{"compound": "PbFCl-type CaHCl", "space_group": "P4/nmm", "method": "PBEsol's bands and phonons, by Fröhlich's formula", "Fröhlich parameter max(α_e, α_h)": 9.4}